DFT results

Ti4RhPd in P4/mmm, No. 123 | PBEsol | DOS within ~0.4 eV of EF: 0.715 states/eV per atom